compound	symmetry	system	functional	r²SCAN adsorption energy of F [eV]
Mg4Sc5Hf3N12	C2/m	(40-1) surface, slab: large	r2SCAN	-0.82
ZrMn2Fe4Sn6	Cmmm	(001) surface, slab: large	r2SCAN	-1.06
Pt2CuAl(112) surface	I4/mmm	slab: large	r2SCAN	-0.96
ZrPt	Cmcm	slab: large	r2SCAN	-2.12